{"formula": "amorphous HfO2 with 6.7 OH/nm²", "case": "reaction HfCl4 → HfCl3* + Cl* at a full inhibitor layer of 1,2-ethanedithiol (bound by ethanedithiol + OH* → C2H5S2* + H2O; 3.3 per nm²), less one molecule per cell,, 1.19 nm² cell, gas at 10 Pa", "xc": "transition-state theory on ωB97M-V//r2SCAN+rVV10", "remark": "not checked against measurements; from a constrained structure, not a true saddle; one patch of a glass that a learned potential made; the inhibitors move aside, over an unknown barrier; the top may be a constrained point on the way into the layer; with estimated vibrations", "log k (base 10, k in s⁻¹) for the surface reaction from the adsorbed state at 250 °C": 7.1}
{"formula": "amorphous SiO2 with 4.1 OH/nm²", "case": "reaction O-[C3H9Si]* + SiH2I2 → O-SiH2I* + [C3H9Si]I at a full inhibitor layer of (dimethylamino)trimethylsilane (bound by SiMe3(NMe2) + H* → SiC3H9* + C2H7N; 2.8 per nm²), 1.45 nm² cell, gas at 10 Pa", "xc": "transition-state theory on ωB97M-V//r2SCAN+rVV10", "remark": "not checked against measurements; one patch of a glass that a learned potential made; the slab has a lower form; with estimated vibrations", "log k (base 10, k in s⁻¹) for the surface reaction from the adsorbed state at 400 °C": -4.6}